| formula | symmetry | system | functional | remark | calculated electronic band gap [eV] | lab value |
|---|---|---|---|---|---|---|
| Cd2OSe | I-42d | at 2 GPa | SCAN | - | 0.22 | - |
| V3S2Te4 | P3m1 | no spin | r²SCAN+rVV10 | - | 0.00 | - |
| Al8As3Sb5 | R3m | at 4 GPa | HSE06 hybrid DFT | - | 1.19 | - |
| MgBeZn4S6 | Cm | -1% uniaxial strain along [100] | GW (G0W0 from HSE06) | - | 4.49 | - |
| GaAl3SbAs3 | P3m1 | +1.2% biaxial strain in the (0001) plane | SCAN0 | - | 1.39 | - |
| Mg2Ni3As | R-3m | - | HSEsol | - | 0.00 | - |
| Rb2CaMgAs2 | P-4m2 | - | HSE06 hybrid DFT | - | 1.77 | - |
| CrPd2Ag | P4/mmm | - | OFR2 | - | 0.00 | - |
| NbTe | P6_3/mmc | - | HSE06 hybrid DFT | - | 0.00 | - |
| HfAu4 | I4/m | on the lattice of TiAu4 | MS1 | - | 0.00 | - |
| Pt4Cd3Al | I4/mmm | on the lattice of Pt4Zn3Al | r2SCAN meta-GGA | - | 0.00 | - |
| Cd3SnO | Pm-3m | on the lattice of Ca3SnO | AM05 | - | 0.00 | - |
| NiAs-type AlP | P63/mmc | -1.5% biaxial strain in the (11-20) plane | MN15-L | - | 0.00 | unstrained AlP (F-43m): band gap = 2.45 eV (300 K, indirect) |
| MgCdTe2 | Amm2 | +3% uniaxial strain along [010], other dimensions held | PBEsol+D3 | - | 1.24 | - |
| AsTe | Fm-3m | +1% uniaxial strain along [001], other dimensions held | r2SCAN meta-GGA | - | 0.00 | - |
| In4P2BiSb | Pmm2 | -0.5% uniaxial strain along [100] | HSE06 hybrid DFT | - | 0.00 | - |
| HfPd7 | Fm-3m | at 4.5 GPa | HSE06 hybrid DFT | - | 0.00 | - |
| Ca2CrO4 | I4/mmm | +3% shear strain between [110] and [001] | r2SCAN meta-GGA | - | 0.00 | - |
| SnZnSSe | P3m1 | - | HSE06 hybrid DFT | - | 1.46 | - |
| BaK2GeSSe3 | P1 | - | r²SCANh | - | 3.03 | - |
| Sr4Ir4Ga2SiGe | I4mm | - | HSE06 hybrid DFT | - | 0.00 | - |
| CsFeF6 | R-3m | - | r2SCAN meta-GGA | - | 2.10 | - |
| Mg2Pt3Si | R-3m | - | sX-LDA | - | 0.00 | - |
| pseudobrookite-type Sc2TiO5 | - | +2.4% biaxial strain in the (001) plane, other dimensions held | HSE06 hybrid DFT | - | 4.79 | - |
| C6H12AgN2O8 | P-1 | - | rev-vdW-DF2 | - | 0.00 | - |
| Pb3Hg3S2Se4 | Cm | - | r²SCANh | - | 1.04 | - |
| Na2Ba2UO2S4 | P-1 | +4.5% biaxial strain in the (001) plane | GGA-PBEsol | - | 1.38 | - |
| Ti4PdPtNi2Si4 | Pm | - | HSE06 hybrid DFT | - | 1.00 | - |
| Na2La2SbCl5 | I4/mmm | at 0.5 GPa | revPBE0 | - | 1.10 | - |
| MnRu5Si4 | P4/mmm | - | HSE06 hybrid DFT | not the ground state | 0.00 | - |
| Ti6CuRhPt4 | Pmmm | - | GGA-PBEsol | doubtful: it relaxed to a cell whose proportions differ from the given one's by over 8% | 0.00 | - |
| Br | C2/m | - | DD-PBE0 | - | 1.54 | - |